Task: estimate the r²SCAN result for the Al3Co4Si(001) surface [P4/mmm] (top layer Al, then Co, Al and Co and, on the other side, top layer Co, then Si).
Answer: mean surface energy 2.58 J/m² and mean tensile surface stress averaged over directions 1.2 N/m

Q: What does r²SCAN give for a small hole polaron in Ga4HgP4Se [R3m] (remark: no self-trapped carrier was found)?
A: The trapping energy is 0.00 eV.

Task: estimate the r²SCAN with HSE06 band edges result for the H_i defect in RuNbSb half-Heusler.
Answer: transition level above valence band (+1/0) 1.01 eV and transition level below conduction band (+1/0) 0.00 eV

Task: estimate the r²SCAN+rVV10 result for a random alloy of In0.622Al0.378Sb [F-43m].
Answer: mean nearest neighbour distances (In–Sb) 2.81 Å and mean nearest neighbour distances (Al–Sb) 2.68 Å

Task: estimate the HSE result for the H_i defect in Y2SrO4 [Fd-3m].
Answer: transition level above valence band (+1/-1) 3.77 eV and transition level below conduction band (+1/-1) 1.51 eV

Q: What does HSE give for a disordered solid solution of GdGaxSc1−xO3 (x = 0.375) [Pnma]?
A: The theoretical band gap is 6.29 eV.

Q: What does HSE give for a Cl_O-C_O pair in monoclinic Ga2O3?
A: The transition level above valence band (+1/-1) is 3.22 eV and the transition level below conduction band (+1/-1) is 0.96 eV.

Task: estimate the r²SCAN result for the (0001) surface of beta-V2N [P-31m] (ending in 3 V over 2 N).
Answer: work function 4.85 eV